r2SCAN molecular dynamics gives one impact of a neutral 25 eV Ar atom on initially bare monoclinic HfO2(-111), after adding 10.7 HCl per nm² (incident along the normal, on a line that passes 1.65 Å from Cl 1.4 Å below the top and 0.67 Å from H 4.0 Å below the top, slab at 0 K, depths below the host's highest atom, negative above it) (remark: the total energy wasn't well conserved; one trajectory, not a mean) a change in potential energy ΔU at t = 1.2 fs of -0.01 eV, a change in potential energy ΔU at t = 7.1 fs of 0.03 eV, a change in potential energy ΔU at t = 13 fs of 0.19 eV, a change in potential energy ΔU at t = 18.9 fs of 0.49 eV, a change in potential energy ΔU at t = 24.9 fs of 0.65 eV and a change in potential energy ΔU at t = 30.9 fs of 0.47 eV.
r2SCAN molecular dynamics predicts that the recoil ejection of O from the surface of initially bare TiN(100), then modified (N replaced by O: 1.4 per nm²) (kick along the outward normal to the O atom, which has 5 O-Ti bonds to the surface and lies 0.14 Å below the highest atom, 0.71 nm² cell at 0 K, one trajectory after a recoil of 8.929 eV) has a change in potential energy ΔU at t = 5.25 fs of 0.54 eV, a change in potential energy ΔU at t = 10.77 fs of 1.71 eV, a change in potential energy ΔU at t = 15.81 fs of 2.99 eV, a change in potential energy ΔU at t = 22.83 fs of 4.72 eV, a change in potential energy ΔU at t = 31.69 fs of 6.28 eV and a change in potential energy ΔU at t = 41.08 fs of 7.26 eV.